Calculated properties

tetragonal MgCdZn2O4 in P-42m by SevenNet-0 (machine-learned potential) => wavenumber of the lowest-lying optical phonon at the Brillouin zone centre (negative if imaginary) 105.9 cm⁻¹
cubic Pb2TiSiO6 in Fm-3m by GGA-PBEsol => wavenumber of the lowest-lying optical phonon at the Brillouin zone centre (negative if imaginary) 83.95 cm⁻¹, average ε∞ 7.371, zero-frequency electronic refractive index (directional average) 2.715, birefringence (ne − no) 0.000